When polar Pca2₁ ZrO2 containing Sr on 3.12% of cation sites together with compensating O-site vacancies on 1.56% of O sites ((111) film with εxx = εyy = -3% in the film plane, one Zr31SrO63 SQS supercell, homogeneous reversal via space group Pbcm, O atoms traversing the cation planes) is calculated with r²SCAN+rVV10 (remark: not checked against measurements), the energy barrier for polarization reversal is 101.6 meV per formula unit, the energy of the polarization-reversed state with respect to the starting state, for a fixed dopant arrangement is -2.8 meV per formula unit, the spontaneous polarisation along c, taken as half the switched charge is 61.3 μC/cm2 and the spontaneous polarisation normal to the film surface, Ps,⊥ is 37.0 μC/cm2. When BH2OC(CF3)(CHC(CF3)(O)) on Rh(211) is calculated with r²SCAN+rVV10//rev-vdW-DF2 (remark: the same calculation in rev-vdW-DF2 missed its lab check on binding energies; the slab's lower magnetic state isn't used), the Gibbs free energy change on adsorption (harmonic) at 200 °C and 10 Pa is -2.41 eV, the Gibbs free energy change on adsorption (harmonic) at 300 °C and 10 Pa is -2.11 eV and the Gibbs free energy change on adsorption (harmonic) at 400 °C and 10 Pa is -1.82 eV. We ran scalar-relativistic MP2 on a pair of neutral N and Br atoms in vacuum (most stable electronic state found, E = 0 for the dissociated atoms) (remark: not checked against measurements) and found that its energy relative to the separated atoms at R = 0.5 Å is 525.6 eV, its energy relative to the separated atoms at R = 0.6 Å is 305.4 eV, its energy relative to the separated atoms at R = 0.7 Å is 186.6 eV, its energy relative to the separated atoms at R = 0.8 Å is 113.3 eV, its energy relative to the separated atoms at R = 0.9 Å is 66.77 eV and its energy relative to the separated atoms at R = 1 Å is 37.96 eV. We ran scalar-relativistic LDA on a pair of neutral Be and La atoms in vacuum (most stable electronic state found, E = 0 for the dissociated atoms) (remark: not checked against measurements) and found that its energy relative to the separated atoms at R = 0.9 Å is 74.86 eV, its energy relative to the separated atoms at R = 1 Å is 50.05 eV, its energy relative to the separated atoms at R = 1.1 Å is 33.08 eV, its energy relative to the separated atoms at R = 1.2 Å is 21.48 eV, its energy relative to the separated atoms at R = 1.3 Å is 13.73 eV and its energy relative to the separated atoms at R = 1.4 Å is 8.693 eV. We ran r²SCAN+rVV10 on the reaction SiCl2(g) → SiCl2* (addition to dangling bonds; the Si atom bridges the two sites) at the two atoms of one dimer (bare Ge and bare Ge) on otherwise H-terminated Ge(001)-(2×1) (surface cell area 2.56 nm²) (remark: one of the step's bonds has already formed) and found that its ΔZPE_ads before reaction is 0.04 eV. When substitutional Ta at the Ti site 4.0 Å below the Al-terminated Al3Ti(110) surface is calculated with rev-vdW-DF2, the Δz of Ta from the topmost clean-surface atoms (positive outward) is -4.03 angstrom, the Δr(Ta) relative to the lattice site is 0.00 angstrom, the closest tantalum–aluminum contact distance is 2.72 angstrom, the Ta Bader charge is -0.71 e and the maximum atomic displacement d_max in the host is 0.02 angstrom. When intact adsorbed SiMe3(OMe) on hydroxylated monoclinic HfO2(-111) surface (2.3 terminal OH/nm², 2.3 bridging OH/nm²) (adsorption density 0.76 nm⁻²) is calculated with r²SCAN on r²SCAN+rVV10 geometries (remark: at best metastable, as a reacted form is lower), the adsorbate-induced vacuum level shift relative to the adsorbate-free surface is -0.74 eV. We ran DFT-r2SCAN on an O atom (bonded to 2 In and 1 Zn; 3.31 Å from the defect) at an O vacancy (charge 0; the missing O was bonded to 2 In and 1 Ga; nearest metals In at 1.4 Å, Ga at 1.7 Å, In at 2.2 Å, Ga at 3.7 Å and Ga at 3.7 Å) in amorphous InGaZnO4 (remark: not checked against measurements; a learned potential made the glass; with the core hole its sign may differ) and found that its initial-state contribution to the O 1s binding energy shift from the average over O atoms in the defect-free film is -0.24 eV and its defect-induced initial-state shift in the O 1s binding energy of the same atom is 0.38 eV. We ran r²SCAN+rVV10 on a surface Al atom (bonded to 3 O, and to N of the adsorbate; 0.4 Å above the adsorbate-free surface's top heavy atom; one of 2 alike) beside the adsorbed product of the step Hf(NEtMe)4 → Hf(NEtMe)3* + NEtMe* on bare alpha-Al2O3 (0001) (adsorption density 0.73 nm⁻²) (remark: the product may have lower forms) and found that its distance from Al to its nearest bonded O neighbour is 1.71 angstrom, its distance from Al to its farthest bonded O neighbor is 1.78 angstrom and its interatomic distance of the Al-N bond (substrate to adsorbate) is 1.93 angstrom. When an O atom (bonded to 1 In, 1 Ga and 2 Zn; 2.36 Å from the defect) at an O vacancy (charge +2; the missing O was bonded to 3 In and 1 Zn; nearest metals In at 2.3 Å, In at 2.4 Å, In at 2.4 Å, Zn at 2.7 Å and Ga at 3.6 Å) in amorphous 4:1:1 indium-gallium-zinc oxide is calculated with HSE06 on r²SCAN geometries (remark: such values missed their lab check; a learned potential made the glass; includes a lasting rearrangement of the glass; the sign means little, as η is near 1), the electric quadrupole coupling constant C_Q of the O-17 nucleus is 3.64 MHz. We ran transition-state theory on r²SCAN+rVV10 on the reaction O-H* + HfCp2Me2 → O-Hf(C5H5)2Me* + CH4 (HfCp2Me2 = bis(cyclopentadienyl)dimethylhafnium) on Cu2O(100) model of the Cu native oxide, with 5.6 bridging OH sites per nm² (1.43 nm² periodic slab, gas held at 10 Pa) (remark: this method missed its lab check on sticking probabilities) and found that its log10 of the site-normalized net reaction rate in s⁻¹ at 150 °C, with competing channels neglected is 4.0, its log10 of the site-normalized net reaction rate in s⁻¹ at 250 °C, with competing channels neglected is 3.3, its log10 of the site-normalized net reaction rate in s⁻¹ at 350 °C, with competing channels neglected is 2.4 and its log10 of the site-normalized net reaction rate in s⁻¹ at 450 °C, with competing channels neglected is 1.7. When Si on C's site near the interface of SiO2 on 4H-SiC(11-20) (3.7 Å into the 4H-SiC from interface 2, at a site bonded to 4 Si) is calculated with DFT-r2SCAN (remark: one site in one model; includes a wider rearrangement of the stack; not converged with the cell's size; the same calculation in HSE06 missed its lab check), the U_eff (q = 0) is 2.20 eV. We ran binary-encounter-Bethe (BEB) theory on Hartree-Fock orbitals with an ωB97M-V threshold on gaseous GaMe2I (name: iododimethylgallium) (remark: not checked against measurements) and found that its maximum total electron-impact ionization cross section is 14.1 Å² and its electron energy E_max at peak ionization cross section is 64 eV. We ran r²SCAN+rVV10 on ZnMe2 adsorbed on bare anatase TiO2(101) (associative (non-dissociative) adsorption at 0.86 nm⁻²) and found that its Bader charge on the adsorbate (net, positive for electron loss) is 0.05 e and its ΔE_vac on adsorption is -0.19 eV. When a periodic (100) heterostructure of rutile-structured TiO2 and ZrO2 (alternating 1 and 3 cation planes, zero stress, space group P2) is calculated with DFT-PBEsol (remark: not checked against measurements), the calculated bandgap is 2.94 eV. We ran DD-r²SCAN on oxygen at a substitutional site in cubic diamond (C) (global-minimum configuration found for each charge state) (remark: the spin is unsure) and found that its (+/0) donor level above the valence band is 2.10 eV, its pressure dependence of the (+1/0) level above EV, d(ET − EV)/dP is 10 meV/GPa and its d[EC − ε(+1/0)]/dP is -4 meV/GPa. We ran r²SCAN-D4//ωB97X-D3(BJ) on gaseous ZrF3 (name: zirconium trifluoride) and found that its vertical IE is 8.16 eV. We ran DFT-HSE06 on an iridium interstitial in α-quartz SiO2 (spin magnetic moments of 0 and 1 μB in charge states +3 and +2, respectively, metastable in charge state +2) (remark: an unsure charge correction) and found that its ΔQ (+3/+2) is 7.22 amu^½ Å and its largest atomic displacement between the +3 and +2 charge states is 0.36 angstrom. We ran DFT-r2SCAN on gallium interstitial migration in monoclinic ZrO2 (path: the lowest for long-range travel along one line, charge +1) (remark: a rival form or path lies close; not checked against measurements) and found that its pressure derivative of the migration barrier, dE_m/dP is 9.3 Å³, its dE_m/dε for in-plane biaxial strain, (001) plane (ε > 0 in tension) is 40 meV/% and its dE_m/dε (uniaxial stress ∥ [100], tensile ε > 0) is 60 meV/%. When the reaction CH2CH* → CH2C* + H* on Al-terminated γ-TiAl(110) is calculated with optB88-vdW//rev-vdW-DF2 (remark: not checked against measurements), the surface reaction energy ΔE, each adsorbate in its own cell is -0.46 eV. We ran RPBE//rev-vdW-DF2 on SiH4/Ru(0001) with 1.9 acac nm⁻² preadsorbed (1.59 nm² cell, acac: acetylacetonate) (remark: the same calculation in rev-vdW-DF2 missed its lab check on clean surfaces; an adsorbed state may be short-lived; it may split as it lands) and found that its adsorption energy E_ads (negative = bound) is 0.08 eV. When the gas-phase dissociation AlH(NMe2)⁺ → AlH + NMe2⁺ is calculated with ωB97M-V//ωB97X-D3(BJ) (remark: not checked against measurements; a ground state's spin is unsure; the ion is taken intact, though it has a lower isomer), the dissociation energy (T = 0 K) is 4.60 eV. We ran HSE06-D3(BJ)//r²SCAN+rVV10 on the reaction Si-H* + Si2Cl6 → Si-Si(SiCl3)Cl2* + HCl (ligand exchange on a hydrogen-ended surface; SiCl3 = trichlorosilyl) on 4H-SiC(0001), with one H on each top Si atom (0.98 nm² cell) (remark: not checked against measurements; on the hexagonally stacked one of this polytype's two terraces) and found that its activation energy from the adsorbed state is 3.47 eV, its ΔE‡ relative to separated reactants is 2.87 eV, its E(TS) − E(adsorbed products) is 2.39 eV and its overall energy barrier including desorption (largest rise from any state to a subsequent one) is 3.47 eV. When the gas-phase reaction ZrCp2Cl2 → ZrCp2Cl + Cl is calculated with r²SCAN-D4//PBE0-D3(BJ) (remark: not checked against measurements), the reaction enthalpy for bond cleavage at 298 K is 426.3 kJ/mol. We ran detailed balance with unit sticking on rev-vdW-DF2 on iPr-dad adsorbed on Si-terminated NiSi2(111) (iPr-dad: 1,4-diisopropyl-1,4-diazabutadiene) (remark: this method missed its lab check on binding energies) and found that its log10 k_des (s⁻¹) at 200 °C is -8.4, its log10 k_des (s⁻¹) at 300 °C is -3.6 and its log10 k_des (s⁻¹) at 400 °C is -0.2. When *CCN → *C2 + *N on CoSi2(111) (Si-terminated) is calculated with rev-vdW-DF2 (remark: this method missed its lab check; the surface itself rearranges), the activation energy (Ea) relative to the adsorbed reactant state is 1.16 eV. We ran DFT-PBEsol on zinc at a substitutional site in Pt (remark: this method missed its lab check) and found that its isotropic elastic dipole (positive for lattice expansion) is -3.3 eV. When AlF on the (110) surface of molybdenum is calculated with rev-vdW-DF2, the change in zero-point energy upon adsorption is 0.04 eV, the Bader charge on the adsorbate (net) is 0.32 e, the ΔWF on adsorption, 1.12 nm² per adsorbate is 0.54 eV and the wavenumber of the stiffest harmonic adsorbate mode is 810 cm^-1. When the gas-phase dissociative ionization e⁻ + ZrF4(NHMe2) → ZrF3(NHMe2) + F⁺ + 2 e⁻ is calculated with r²SCAN-D4//ωB97X-D3(BJ) (remark: not checked against measurements), the minimum energy thermochemically required for the reaction at 0 K is 24.26 eV. We ran rev-vdW-DF2 on the elementary step Nb(CH3NCH2)* → Nb* + CH3NCH2* on the Si-terminated NbSi2(10-12) slab (remark: this method missed its lab check; the surface itself rearranges) and found that its activation energy (Ea) relative to the adsorbed reactant state is 1.19 eV. We ran DFT-r2SCAN on an O atom (bonded to 4 Zn; to 3 Zn without the defect; 3.91 Å from the defect) at an O vacancy holding one H (charge -1; as H on metal; the missing O was bonded to 4 Zn; nearest metals Zn at 1.1 Å, Zn at 1.6 Å, Zn at 2.2 Å, Zn at 3.2 Å and Zn at 3.3 Å) in amorphous 1:1:4 indium-gallium-zinc oxide (remark: such values missed their lab check; a learned potential made the glass; metals trap two of the electrons, and in HSE06 such forms are almost never as stable as charge +1; includes a lasting rearrangement of the glass) and found that its electric quadrupole coupling constant C_Q of the O-17 nucleus is 1.34 MHz and its EFG asymmetry parameter η is 0.61. We ran optB88-vdW//rev-vdW-DF2 on SiClF* → SiCl* + F* on Si-terminated C54-TiSi2(111) (17.6 preadsorbed Si/nm²) (1.36 nm² surface supercell) (remark: not checked against measurements; the surface itself rearranges; the layer rearranges into a lower form than its reference; an adsorbed state may be short-lived; the layer has a lower arrangement that the search missed; the search may have missed a lower arrangement of the layer) and found that its surface reaction energy ΔE, each adsorbate in its own cell is 0.13 eV.